DFT results

| Compound | System | Functional | Remark | Initial-state contribution to the O 1s binding energy shift from the average over O atoms in the defect-free film [eV] | O 1s BE shift (initial state only, same atom, defective minus pristine) [eV] |
|---|---|---|---|---|---|
| amorphous InGaZnO₄ quenched at 270 K/ps | O atom (bonded to 3 In; 2.77 Å from the defect) at an O vacancy holding two H (charge +2; as one H on metal and a hydroxyl; the missing O was bonded to 2 In and 2 Zn; nearest metals Zn at 1.7 Å, Zn at 1.9 Å, In at 2.9 Å, In at 3.4 Å and Ga at 3.5 Å) | r²SCAN | not checked against measurements; a learned potential made the glass; includes a lasting rearrangement of the glass; without the cell's charged background, about 0.2 eV higher per unit of positive charge; with the core hole its sign may differ | -0.73 | -0.13 |